First-principles data

With r2SCAN + one-dimensional multiphonon theory with HSE06 coupling, we obtain for the (Ca$_{Ga}$–v$_{N}$) defect complex in alpha-GaN (N↑ − N↓ equivalent to 0 μB at q = +2 and 1 μB at q = +1) (remark: such values missed their lab check badly, and real capture can be far faster) a hole capture cross section by direct multiphonon emission at 300 K for the defect in charge state +1 of 3.2e-18 cm².
With r2SCAN + one-dimensional multiphonon theory with HSE06 coupling, we obtain for the (C$_{O}$–H$_{i}$) defect complex in quartz (SiO$_{2}$) (space group P3$_{2}$21, #154) (N↑ − N↓ equivalent to 0 μB at q = +1 and 1 μB at q = 0) (remark: such values missed their lab check badly, and real capture can be far faster) a hole capture cross section by direct multiphonon emission at 300 K for the defect in charge state 0 of 1.4e-16 cm².
With HSE06 + one-dimensional multiphonon theory, we obtain for the (Ga$_{Si}$–Pt$_{Si}$) defect complex in diamond cubic Si (space group Fd-3m, #227) (N↑ − N↓ equivalent to 0 μB at q = +1 and 1 μB at q = 0) (remark: from an extrapolated curve; such values missed their lab check badly, and real capture can be far faster) a hole capture cross section by direct multiphonon emission at 300 K for the defect in charge state 0 of 6.3e-17 cm², a hole capture cross section by direct multiphonon emission at 150 K for the defect in charge state 0 of 1.2e-18 cm², a hole capture cross section by direct multiphonon emission at 450 K for the defect in charge state 0 of 3.9e-16 cm², a hole capture coefficient C$_{p}$ at 300 K by direct multiphonon capture, initial charge state 0 of 9.8e-10 cm³/s and a local Arrhenius activation energy of the cross-section for capturing a hole at charge 0, near 300 K of 0.13 eV.
Calculations on a vacancy of N next to a vacancy of Si in beta-Si3N4 (space group P63/m) (on the N site with 3 Si neighbours at a mean 1.73 Å, net spin 1 μB at charge 0 and 0 μB at charge -1, in a metastable form at charge -1) with DD-r2SCAN + one-dimensional multiphonon theory with HSE06 coupling (remark: from an extrapolated curve; other routes probably dominate; such values missed their lab check badly, and real capture can be far faster) yield a hole capture cross section by direct multiphonon emission at 300 K for the defect in charge state -1 of 7.5e-20 cm².
With DD-r2SCAN + one-dimensional multiphonon theory with HSE06 coupling, we obtain for a Re$_{Hf}$ center in m-HfO$_{2}$ (μ$_{tot}$(q = -2) = 1 μB, μ$_{tot}$(q = -3) = 0 μB, q = -2 in a metastable atomic configuration) (remark: one charge is never the lowest (negative U); such values missed their lab check badly, and real capture can be far faster) a direct multiphonon electron capture cross-section at 300 K, charge state -2 of 1.2e-18 cm².
Calculations on the (Cl$_{C}$–v$_{C}$) defect complex in 4H-SiC (h-site C next to h-site C, N↑ − N↓ equivalent to 0 μB with defect charge +1 and 1 μB with defect charge 0) with r2SCAN + one-dimensional multiphonon theory with HSE06 coupling (remark: the carrier changes its orbital on the way; from an extrapolated curve; near or past the s-wave limit, so it only shows fast capture; such values missed their lab check badly, and real capture can be far faster) yield a direct multiphonon electron capture cross-section at 300 K, charge state +1 of 1.7e-13 cm².
Calculations on Hf on Al's site in α-Al2O3 (space group R-3c) (net spin 1 μB at charge 0 and 0 μB at charge -1) with HISS + one-dimensional multiphonon theory with HSE06 coupling (remark: a lower electronic state was found; one vibration describes it poorly; such values missed their lab check badly, and real capture can be far faster) yield a direct multiphonon electron capture cross-section at 300 K, charge state 0 of 2.9e-19 cm².
Calculations on a C$_{i}$ center in β-Ga$_{2}$O$_{3}$ (μ$_{tot}$(q = 0) = 0 μB, μ$_{tot}$(q = -1) = 1 μB, q = 0 in a metastable atomic configuration) with r2SCAN + one-dimensional multiphonon theory with HSE06 coupling (remark: a lower electronic state was found; one vibration describes it poorly; the host also self-traps holes; other routes probably dominate; such values missed their lab check badly, and real capture can be far faster) yield a hole capture cross section by direct multiphonon emission at 300 K for the defect in charge state -1 of 2.2e-18 cm².
Calculations on the (Sn$_{Ga}$–H$_{i}$) defect complex in InGaZnO$_{4}$ (space group P2/m, #10) (ordered cation arrangement, net magnetization 1 μB (q = +1), 0 μB (q = 0), local-minimum rather than ground-state structure for q = +1) with DD-r2SCAN + one-dimensional multiphonon theory with HSE06 coupling (remark: one charge is never the lowest (negative U); the pair isn't bound at some charges; one vibration describes it poorly; other routes probably dominate; such values missed their lab check badly, and real capture can be far faster) yield a hole capture cross section by direct multiphonon emission at 300 K for the defect in charge state 0 of 6.3e-18 cm².
With HISS + one-dimensional multiphonon theory with HSE06 coupling, we obtain for a Nb$_{Ge}$ center in diamond-cubic Ge (space group Fd-3m, #227) (N↑ − N↓ equivalent to 1 μB at q = 0 and 2 μB at q = -1) (remark: from an extrapolated curve; other routes probably dominate; such values missed their lab check badly, and real capture can be far faster) a hole capture cross section by direct multiphonon emission at 300 K for the defect in charge state -1 of 8.2e-23 cm².
With r2SCAN + one-dimensional multiphonon theory with HSE06 coupling, we obtain for a Pd$_{Zn}$ center in wurtzite ZnO (N↑ − N↓ equivalent to 2 μB at q = 0 and 1 μB at q = -1) (remark: one charge would lose its carrier to a band; from an extrapolated curve; other routes probably dominate; such values missed their lab check badly, and real capture can be far faster) a hole capture cross section by direct multiphonon emission at 300 K for the defect in charge state -1 of 6.1e-18 cm².
Calculations on a Pt$_{Si}$ center in zinc-blende SiGe (ordered-alloy cell, N↑ − N↓ equivalent to 2 μB with defect charge 0 and 1 μB with defect charge -1) with r2SCAN + one-dimensional multiphonon theory with HSE06 coupling (remark: the same atoms are lower as another defect; the spin is unsure; a lower electronic state was found; the carrier changes its orbital on the way; from an extrapolated curve; other routes probably dominate; such values missed their lab check badly, and real capture can be far faster) yield a hole capture cross section by direct multiphonon emission at 300 K for the defect in charge state -1 of 2.6e-17 cm².
With HISS + one-dimensional multiphonon theory with HSE06 coupling, we obtain for a Ga$_{P}$ center in zinc-blende InP (space group F-43m, #216) (N↑ − N↓ equivalent to 2 μB at q = +2 and 3 μB at q = +1) (remark: one charge is never the lowest (negative U); the same atoms are lower as another defect; the spin is unsure; such values missed their lab check badly, and real capture can be far faster) a hole capture cross section by direct multiphonon emission at 300 K for the defect in charge state +1 of 8e-16 cm².